Calculated properties

C10H8BrNO3 [P21] was studied in r2SCAN+rVV10, where its formation energy from the elements equals -0.13 eV per atom.

Co2Mg11 [I-43m, #217] was studied in r2SCAN, where its formation energy from the elements equals 0.09 eV per atom.

Ni2PtSi2 [P4/mbm] was studied in r2SCAN, where its formation energy from the elements equals -0.49 eV per atom.

Within r2SCAN, BiVSe2 [C2] is found to have a formation energy from the elements of -0.66 eV per atom.

SrBi2IrO6 [P21/c] was studied in r2SCAN, where its formation energy from the elements equals -1.52 eV per atom.

Within r2SCAN, Sn2Co2La2C [C2/m, #12] is found to have a formation energy from the elements of -0.48 eV per atom.

Ga4IrRuY2 [Amm2, #38] was studied in r2SCAN, where its formation energy from the elements equals -0.71 eV per atom.

Within r2SCAN+rVV10, Sr8P5Br [I-4, #82] is found to have a formation energy from the elements of -1.46 eV per atom.

Ce2Ti2O5Se2 [I4/mmm] was studied in r2SCAN, where its formation energy from the elements equals -3.08 eV per atom.

GaSc [Cmmm, #65] was studied in r2SCAN, where its formation energy from the elements equals -0.65 eV per atom.

Mo6CuTe6 [C2/m, #12] was studied in r2SCAN+rVV10, where its formation energy from the elements equals -0.22 eV per atom.

WNd2C2 [P42/mnm, #136] was studied in r2SCAN, where its formation energy from the elements equals -0.30 eV per atom.

Within r2SCAN+rVV10, SnY6Si2Te3 [C2/m, #12] is found to have a formation energy from the elements of -1.30 eV per atom.

BaMg2ZnGa [I4mm] was studied in r2SCAN, where its formation energy from the elements equals -0.27 eV per atom.

Mo2TeSe2S [P3m1, #156] was studied in r2SCAN+rVV10, where its formation energy from the elements equals -0.66 eV per atom.

Within r2SCAN, K2AsOF5 [I4mm, #107] is found to have a formation energy from the elements of -2.54 eV per atom.

SnZrSeS3 [Pmn21, #31] was studied in r2SCAN+rVV10, where its formation energy from the elements equals -1.06 eV per atom.

Ir3Rh3Sc2 [Pmmm, #47] was studied in r2SCAN, where its formation energy from the elements equals -0.66 eV per atom.

Within r2SCAN, Co3Ge [Fm-3m, #225] is found to have a formation energy from the elements of -0.02 eV per atom.

AuLiF4 [C2/c, #15] was studied in r2SCAN, where its formation energy from the elements equals -1.92 eV per atom.

Zr3Zn11 [Immm] was studied in r2SCAN, where its formation energy from the elements equals -0.28 eV per atom.

Within r2SCAN+rVV10, Cs2CmBr6 [P-3m1, #164] is found to have a formation energy from the elements of -1.81 eV per atom.

Within r2SCAN, CeGeO [I4/mmm] is found to have a formation energy from the elements of -2.23 eV per atom.

Au2TlKTe2 [P-3m1, #164] was studied in r2SCAN+rVV10, where its formation energy from the elements equals -0.46 eV per atom.

Sr2EuCu2RuO8 [P4/mmm] was studied in r2SCAN, where its formation energy from the elements equals -2.02 eV per atom.

Sn3Au4Sr2Ge [P-4m2, #115] was studied in r2SCAN, where its formation energy from the elements equals -0.55 eV per atom.

LiICl6 [C2/m, #12] was studied in r2SCAN+rVV10, where its formation energy from the elements equals -0.71 eV per atom.

Ce2Te7O17Cl2 [P2/c, #13] was studied in r2SCAN, where its formation energy from the elements equals -1.62 eV per atom.

Ga10PtSr2 [I4/mmm, #139] was studied in r2SCAN, where its formation energy from the elements equals -0.53 eV per atom.

C8H12Cl4FeN6 [P-1, #2] was studied in r2SCAN+rVV10, where its formation energy from the elements equals -0.32 eV per atom.

Within r2SCAN+U, TaCrO4 [Cmmm, #65] is found to have a formation energy from the elements of -2.85 eV per atom.

YCaSe2 [R-3m, #166] was studied in r2SCAN+rVV10, where its formation energy from the elements equals -2.17 eV per atom.